Simulation summary

Formula; Symmetry; Method; Formation enthalpy [eV/atom]
NbV3Mn4; Pmmm; DFT-r2SCAN; -0.1
Al₅Mg; #1; DFT-r2SCAN; 0.1
MoCu₂KCl₈; #2; r²SCAN+U+rVV10; -1.1
Zn₂MgS₃; #44; DFT-r2SCAN; -1.2